tetragonal In2 Pd1 (100) surface [I4/mcm], film thickness 9.8 Å / GGA-PBEsol / N(E) within ~0.2 eV of E_F: 0.395 states/eV per atom
orthorhombic Pd1 V4 [Fmmm] / r²SCAN / N(E) within ~0.2 eV of E_F: 1.181 states/eV per atom
triclinic Co4 Ir3 (001) surface [P-1], film thickness 11.6 Å / GGA-PBEsol / N(E) within ~0.2 eV of E_F: 1.429 states/eV per atom / spin polarisation in the vicinity of the Fermi level: -12.79 % / largest local magnetic moment (spin contribution): 1.652 μB
rhombohedral Ga1 In3 Te4 [R-3m] / r²SCAN / N(E) within ~0.2 eV of E_F: 0.379 states/eV per atom
trigonal As2 S1 Sc3 (10-10) surface [P-3m1], film thickness 13.1 Å / optPBE-vdW / N(E) within ~0.2 eV of E_F: 0.669 states/eV per atom
rhombohedral Au2 Mg4 Ni1 [R-3m] / r²SCAN / N(E) within ~0.2 eV of E_F: 0.340 states/eV per atom
hexagonal Li2 Si1 Zn1 (0001) surface [P6_3/mmc], film thickness 16.3 Å / LDA / N(E) within ~0.2 eV of E_F: 0.095 states/eV per atom
tetragonal Ge2 O1 Sc4 (100) surface [I4/mmm], film thickness 8.3 Å / r2SCAN+rVV10 / N(E) within ~0.2 eV of E_F: 0.935 states/eV per atom